First-principles data

We ran DFT (PBEsol) on ordered Cd0.75Zn0.25S0.75Se0.25 [R3m, rhombohedral] and found that its mean atomic volume is 19 Å³/atom.